r2SCAN+rVV10 run on non-crystalline GeSe₂, reaction Ge-Se + HBr → Ge-Br + H-Se of one molecule with one Ge-Se bond, one 2.5 Å bond screened for a low transition-state energy, first shell of attacked Ge: 3 Se, of leaving Se: 2 Ge at 93° from the bond, before the molecule is introduced (remark: a learned potential made the glass) finished: q_Bader(attacked Ge) = 0.70 e, Bader charge q(Se) of the leaving atom = -0.56 e
r2SCAN+rVV10 run on non-crystalline GeS₂, reaction Ge-S + HCl → Ge-Cl + H-S of one molecule with one Ge-S bond, initial state with the molecule next to one representative site: d(Ge–S) = 2.21 Å, ∠Ge–S–Ge = 98°, attacked Ge neighbors 4 S, leaving S neighbors 2 Ge (remark: a learned potential made the glass) finished: q_Bader(attacked Ge) = 1.35 e, Bader charge q(S) of the leaving atom = -0.69 e, partial charge (Bader) on the molecule's Cl = -0.39 e, QTAIM charge of the transferred H atom = 0.33 e